DFT (PBEsol) predicts that rhombohedral silver gold bismuth oxide AgAu3Bi4O8 (R-3m) has a θD^el of 170.8 K.

r2SCAN meta-GGA gives Mg2HgSnSe4 (Pmm2) a θD^el of 253.8 K.